Calculated properties

| crystal | symmetry | method | remark | result |
|---|---|---|---|---|
| Sc₂TaBC | No. 5 | rev-vdW-DF2 | doubtful: it includes the strain energy of another functional's geometry | E_f -0.48 eV/atom |
| LaIr₂O₆ | No. 162 | MACE-MPA-0 (machine-learned potential) | - | volume per atom 14.0 A^3/atom |